Simulation summary

trigonal BaLaNi2P2 in P-3m1 / DFT-r2SCAN / density 6.121 g/cm³ / mean distance to the nearest neighbour 2.610 Å / lattice constant a 4.000 Å / lattice constant c 8.920 Å / mean distance from the P site to its 3 nearest neighbours 2.309 Å
orthorhombic Sc3ZrTi2Co6 in Cmmm / DFT-r2SCAN (remark: doubtful) / density 6.243 g/cm³ / mean distance to the nearest neighbour 2.615 Å / lattice constant a 4.370 Å / lattice constant b 13.12 Å / lattice constant c 6.265 Å / mean distance from Ti to its 8 nearest neighbours 2.614 Å
Mg2NbN3 in C2/m / DFT-r2SCAN / density 4.881 g/cm³ / mean distance to the nearest neighbour 2.130 Å / lattice constant a 5.356 Å / lattice constant b 9.261 Å / lattice constant c 5.347 Å / β of the conventional cell 109.7 °
LaMnCo2 in R-3m / DFT-r2SCAN / density 6.564 g/cm³ / mean distance to the nearest neighbour 2.538 Å / lattice constant a 4.246 Å / lattice constant c 15.15 Å / mean distance from the Mn site to its 6 nearest neighbours 2.463 Å
tetragonal CsRbMg2Bi2 in P4mm / DFT-HSE06 / density 5.034 g/cm³ / mean distance to the nearest neighbour 3.279 Å / mean distance from Cs to its 13 nearest neighbours 4.143 Å / mean distance from Rb to its 13 nearest neighbours 4.093 Å
cubic Mo (molybdenum) in Fd-3m / DFT-r2SCAN / density 9.821 g/cm³ / mean distance to the nearest neighbour 2.730 Å / lattice constant a 7.302 Å / mean distance from the Mo site to its first shell of neighbours 2.856 Å [experiment: Mo (cubic, Im-3m): density 10.2 g/cm³]
NbTi2RuN4 in P3m1 / DFT-PBEsol / density 7.295 g/cm³ / mean distance to the nearest neighbour 2.128 Å / lattice constant a 2.906 Å / lattice constant c 10.76 Å / mean distance from the Ti site to its 6 nearest neighbours 2.131 Å
trigonal BaZnAsH in P3m1 / DFT-r2SCAN / density 5.607 g/cm³ / mean distance to the nearest neighbour 2.136 Å / lattice constant a 4.334 Å / lattice constant c 5.073 Å / mean distance from the As site to its 3 nearest neighbours 2.546 Å
orthorhombic ZnHg3Te4 in Amm2 / DFT-r2SCAN / density 6.883 g/cm³ / mean distance to the nearest neighbour 2.745 Å / lattice constant a 4.570 Å / lattice constant b 11.33 Å / lattice constant c 10.97 Å / mean distance from the Te site to its 4 nearest neighbours 2.806 Å
monoclinic GaAlSb2 in C2/m / DFT-r2SCAN / density 4.779 g/cm³ / mean distance to the nearest neighbour 2.594 Å / lattice constant a 14.55 Å / lattice constant b 4.365 Å / lattice constant c 7.558 Å / β of the conventional cell 100.0 °
trigonal Ta2V3C2N3 in P3m1 / DFT-r2SCAN / density 9.897 g/cm³ / mean distance to the nearest neighbour 2.116 Å / lattice constant a 2.871 Å / lattice constant c 13.65 Å / mean distance from the V site to its 6 nearest neighbours 2.105 Å
hexagonal Nb2RuN in P-6m2 / DFT-r2SCAN / density 9.227 g/cm³ / mean distance to the nearest neighbour 2.361 Å / lattice constant a 2.923 Å / lattice constant c 7.318 Å / mean distance from the Nb site to its 3 nearest neighbours 2.219 Å
tetragonal Ca2ScTaO6 in P4/mmm / DFT-HSE06 / density 5.199 g/cm³ / mean distance to the nearest neighbour 2.135 Å / lattice constant a 5.666 Å / lattice constant c 4.000 Å / mean distance from the Ca site to its 12 nearest neighbours 2.832 Å
rhombohedral MgCdZnO3 in R3m / DFT-HSE06 / density 5.211 g/cm³ / mean distance to the nearest neighbour 2.000 Å / lattice constant a 3.352 Å / lattice constant c 24.57 Å / mean distance from the O site to its 4 nearest neighbours 2.055 Å
rhombohedral Ta4Cr in R-3m / DFT-r2SCAN / density 15.40 g/cm³ / mean distance to the nearest neighbour 2.721 Å / lattice constant a 4.553 Å / lattice constant c 13.98 Å / mean distance from the Ta site to its first shell of neighbours 2.905 Å
A15 V3Sn, -1.5% uniaxial deformation along [110] / DFT-r2SCAN / density 7.516 g/cm³ / mean distance to the nearest neighbour 2.536 Å / shortest distance from Sn to its first shell of neighbours 2.754 Å / longest distance from Sn to its first shell of neighbours 2.760 Å / mean transverse strain 0.670 %